Computed values

At the SevenNet-0 (machine-learned potential) level, the (10-10) surface of Mg3Li2Au (P-3m1) (12.0 Å film) shows a γ_surf of 0.6 J/m².
According to LDA, a neutral W vacancy (site 1 of 4) in W4S5Se3 (P1) (24-atom cell, from the pure elements) (remark: doubtful: it includes the strain energy of another functional's geometry) has an E_form of 5.4 eV.